Computed values

r2SCAN with spin–orbit coupling run on C12H20N12Na2NiO18 [P-1] finished: spin-splitting energy ΔE (VB) = 0.00 meV, valence-band spin-splitting strength α_v = 0.00 eV Å, SOC-induced conduction-band spin splitting = 0.00 meV, SOC-induced spin-splitting parameter α (conduction band) = 0.00 eV Å
r2SCAN run on Bi₄Ba₈O₁₇ [Cm] finished: number of 5p electrons per barium atom in filled states = 5.9, occupied Ba 5p band centre relative to the VBM = -11.60 eV, number of 6s electrons per bismuth atom in filled states = 1.2, occupied Bi 6s band centre relative to the VBM = -8.97 eV, number of 6p electrons per bismuth atom in filled states = 1.2, occupied Bi 6p band centre relative to the VBM = -4.12 eV
r2SCAN with spin–orbit coupling run on ScCuRa₂O₄ [P4/mmm] finished: spin-splitting energy ΔE (VB) = 0.00 meV, valence-band spin-splitting strength α_v = 0.00 eV Å, SOC-induced conduction-band spin splitting = 0.00 meV, SOC-induced spin-splitting parameter α (conduction band) = 0.00 eV Å
r2SCAN+U run on WGaSrO₅ [C2/c] finished: average spin moment per W atom including induced moments = 1 μB
r2SCAN run on Mg4RhAg2 [R-3m] finished: N(E_F) = 0.40 per eV per atom
r2SCAN run on CoMgAs [Pnma] finished: largest sphere-integrated spin magnetisation = 0.89 μB, avg. spin splitting (VBM − 1 eV to VBM) = 0.062 eV, average spin splitting within 1 eV above the conduction band minimum = 0.056 eV, maximum current spin polarization = 9 %, ΔE (lowest non-altermagnetic order minus lowest altermagnetic order) = 9.0 meV per magnetic atom
r2SCAN+rVV10 run on C11H11CdNO5 [P-1] finished: E(VB) − E(VB−1) = 0.07 eV
r2SCAN+U run on WYBa₂O₆ [R3̄m] finished: m*_DOS (electrons) = 1.5 m_0, effective conduction band density of states (300 K) = 4.8e+19 per cm³, energy of the next same-spin conduction band above the lowest conduction band = 0.00 eV, m_h* = 3.2 m_0, m_h* (DOS) = 5.8 m_0, effective density of states in the valence band at room temperature = 3.5e+20 per cm³
r2SCAN+U+rVV10 run on CrMn₅O₁₂ [C2/m] finished: mean Bader effective charge Q_B of Mn = 1.99 e, mean Bader effective charge Q_B of Cr = 2.07 e, mean Bader effective charge Q_B of O = -1.00 e
r2SCAN run on ordered Rh₂ZnSn₀.₅Ge₀.₅ [P4/mmm] finished: average imaginary part of the interband relative permittivity (800–2500 nm) = 20
r2SCAN+rVV10 run on Sr6RhBi2 [P-62m] finished: formation enthalpy = -0.66 eV per atom
r2SCAN run on Zn₇Pd₂Sc₃ [R3̄m] finished: mean Bader atomic volume of scandium = 12.5 Å3, mean Bader atomic volume of palladium = 19.6 Å3, mean Bader atomic volume of zinc = 16.9 Å3